DFT results

Formula, Symmetry, Case, Theory, Formation enthalpy [eV]
Cs2NaAsO4, P21/m, "neutral Na vacancy, 32-atom cell, from the pure elements", PET-OMat-S (machine-learned potential), 3.4
AlGa5Ru6, "Pmmm, no. 47", "neutral antisite Al on the Ga sublattice (site 1 of 3), pure-element reservoirs, 24-atom supercell", DFT-PBE, -0.8